When the nitrogen-on-oxygen substitutional defect in InGaZnO4 (amorphous, 3 K/ps cooling) (site: O, original bonds: O–Ga 1.89 Å, O–Ga 1.89 Å, O–Ga 1.92 Å) is calculated with r2SCAN (remark: a learned potential made the glass; not checked against measurements, and a related check on crystals missed; the RPA puts such levels lower in energy; one site in one model; includes a lasting rearrangement of the glass), the (-/+) transition level below the conduction band is 0.66 eV.
We ran r2SCAN on interstitial oxygen in amorphous indium gallium zinc oxide (In:Ga:Zn = 3:2:1) (at a site where it rests at charge 0 as a peroxide ion, with O bonded to Ga at 1.97 Å, Ga at 2.02 Å, Zn at 2.15 Å, and O bonded to In at 2.18 Å, Zn at 2.24 Å) (remark: a learned potential made the glass; not checked against measurements, and a related check on crystals missed; the RPA puts such levels lower in energy; one site in one model) and found that its (2-/0) transition level below the conduction band is 0.45 eV.
We ran HSE06 on interstitial O in amorphous In-Zn oxide (In:Zn = 1:2) (at a site where it rests at charge 0 as a peroxide ion, with O bonded to In at 2.23 Å, In at 2.32 Å, and O bonded to In at 2.19 Å, In at 2.29 Å, In at 2.41 Å) (remark: a learned potential made the glass; not checked against measurements, and a related check on crystals missed; the RPA puts such levels lower in energy; one site in one model) and found that its (2-/0) transition level below the conduction band is 0.71 eV.
We ran DD-PBE0 on F_O in amorphous In-Ga-Zn-O (In:Ga:Zn = 2:1:2) (O site originally coordinated by two Zn at 1.93 and 1.93 Å and two In at 2.16 and 2.22 Å) (remark: a learned potential made the glass; not checked against measurements; one site in one model; includes a lasting rearrangement of the glass) and found that its (-/+) transition level below the conduction band is -0.56 eV.
We ran HISS on self-trapped holes (a peroxide at charge +2) in amorphous Ga2O3 (on atoms within a few Å of an O site at the top of the valence band, originally bonded to Ga at 1.78 Å, Ga at 1.92 Å, Ga at 1.94 Å) (remark: a learned potential made the glass; not checked against measurements, and a related check on crystals missed; one site in one model) and found that its (0/2+) transition level below the conduction band is 2.70 eV and its (0/2+) transition level above the valence band is 1.94 eV.
We ran r2SCAN on hydrogen interstitial (H_i) in amorphous In-Ga oxide with In:Ga = 2:1 (model 4 (180 atoms/cell)) (remark: a learned potential made the glass; not checked against measurements; the RPA puts such levels lower in energy; the trap may ionise in a larger cell) and found that its Ec − E(+1/-1), lowest-energy site for each charge state is -0.93 eV.
When oxygen interstitial (O_i) in amorphous In-Zn oxide with In:Zn = 1:5 (at a site where it rests at charge 0 as a peroxide ion, with O bonded to Zn at 1.99 Å, In at 2.21 Å, and O bonded to Zn at 2.03 Å, In at 2.20 Å, In at 2.47 Å) is calculated with r2SCAN (remark: a learned potential made the glass; not checked against measurements, and a related check on crystals missed; a single hole may be bound too weakly; one site in one model; includes a lasting rearrangement of the glass), the (-/0) acceptor level below the conduction band is 0.45 eV, the (2-/-) double acceptor level below the conduction band is 0.64 eV, the (-/0) acceptor level above the valence band is 0.55 eV and the (2-/-) double acceptor level above the valence band is 0.35 eV.
When O-site N in amorphous In-Ga mixed oxide ([In]:[Ga] = 1:1) (averaged across sites) is calculated with HSE06 (relaxed in HSE06) (remark: a learned potential made the glass; not checked against measurements, and a related check on crystals missed), the (0/+) donor level below the conduction band is 0.65 eV, the (-/0) acceptor level below the conduction band is 0.89 eV, the (-/+) transition level above the valence band is 1.94 eV, the (0/+) donor level above the valence band is 2.07 eV and the (-/0) acceptor level above the valence band is 1.82 eV.
We ran HSE06 (relaxed in HSE06) on N_O in amorphous In-Ga-Zn-O (In:Ga:Zn = 3:1:2) (at an O site originally bonded to Zn at 1.94 Å, Ga at 1.95 Å, Zn at 2.06 Å, In at 2.24 Å) (remark: a learned potential made the glass; not checked against measurements, and a related check on crystals missed; the RPA puts such levels lower in energy; one site in one model; may include the glass's own relaxation) and found that its (-/+) transition level below the conduction band is 0.75 eV.
We ran HSE06 on O vacancy in amorphous In–Ga–Zn–O with a cation ratio In:Ga:Zn of 4:2:3 (4-site average, local environment of the O site: 1 In, 1 Ga, 1 Zn) (remark: a learned potential made the glass; not checked against measurements; the RPA puts such levels lower in energy; leaves out sites that trap nothing; some of its traps are shallow in r2SCAN, and may ionise in a larger cell) and found that its E_CBM − ε(+2/0), with any energy-lowering hop made in each charge state is -0.27 eV.
We ran HSE06 (relaxed in HSE06) on interstitial oxygen in amorphous indium gallium zinc oxide (In:Ga:Zn = 10:1:1) (averaged across sites) (remark: a learned potential made the glass; not checked against measurements, and a related check on crystals missed; the RPA puts such levels lower in energy) and found that its (2-/0) transition level below the conduction band is 0.62 eV.
When the +2 charge state of a peroxide created by self-trapping of holes in a-In-Zn-O (In-to-Zn ratio of 1 to 3) (on atoms near (within a few Å of) an O site of the highest valence state, which started with Zn bonds of 1.93, 1.96, 1.97 and 2.01 Å) is calculated with HSE06 (remark: a learned potential made the glass; not checked against measurements, and a related check on crystals missed; one site in one model), the (0/2+) transition level below the conduction band is 1.42 eV and the (0/2+) transition level above the valence band is 0.55 eV.